Calculated properties

compound	functional	remark	result
the gas-phase reaction MoCpEt(CO)3 → MoCp(CO)3 + Et	a collision-limit estimate on PBE0-D3(BJ)	not checked against measurements	upper-limit estimate of log10(k$_{∞}$ / s⁻¹) at T = 200 °C 2.1; upper-limit estimate of log10(k$_{∞}$ / s⁻¹) at T = 300 °C 5.2; upper-limit estimate of log10(k$_{∞}$ / s⁻¹) at T = 400 °C 7.5
one Cs atom on free-standing monolayer h-BN with a single B vacancy whose 3 rim atoms are replaced by O	HSE06+rVV10 on r2SCAN+rVV10 geometries	the same calculation in r2SCAN+rVV10 missed its lab check	E$_{sheet}$ + E$_{free}$ atom − E$_{sheet}$+atom at the most stable site 0.50 eV; energy at the penetration transition state, referenced to the free atom 7.04 eV; lowest-energy-site energy with respect to an adatom on the pristine monolayer -0.22 eV; energy at the top of the pass-through path measured from the adatom state on the pristine monolayer 7.32 eV